Simulation summary

hydroxylated monoclinic HfO2(-111) (2.3 terminal and 2.3 bridging OH per nm²) with OH replaced by Br at 3.1 per nm², recoil ejection of Br from the surface, PKA: Br with 2 Br–Hf bonds to the surface, depth from topmost atom: 0.29 Å, direction: outward normal, cell: 1.31 nm², temperature: 0 K
functional: r²SCAN
average Br-Hf bond length to the surface before the kick: 2.75 angstrom
net Bader charge of the kicked bromine atom prior to recoil: -0.63 e
average net atomic charge (Bader) per Hf atom bonded to it before the recoil is applied: 2.58 e